Calculated properties

compound  symmetry  theory  cell volume per atom [Å³ per atom]
Al8 C1 N4 O4  P6_3mc  r²SCAN  10